Calculated properties

MoS2 monolayer with S partially exchanged for F (2.9 × 10¹⁴ cm⁻²), recoil ejection of MoF from the surface, 14.24 eV recoil along the outward surface normal applied to MoF as a unit, bridging ligands included, 5 Mo-S and 1 F-Mo surface bonds, Mo 1.53 Å beneath the topmost atom, 1.40 nm² supercell, T = 0 K, single MD trajectory
functional: r2SCAN molecular dynamics
attractive force drawing MoF back to the surface after 10.66 fs: 10.07 eV/Å
attractive force drawing MoF back to the surface after 24.28 fs: 6.25 eV/Å
attractive force drawing MoF back to the surface after 40.89 fs: 0.93 eV/Å
attractive force drawing MoF back to the surface after 59.12 fs: 0.53 eV/Å
attractive force drawing MoF back to the surface after 78.47 fs: 1.10 eV/Å
attractive force drawing MoF back to the surface after 94.81 fs: 1.38 eV/Å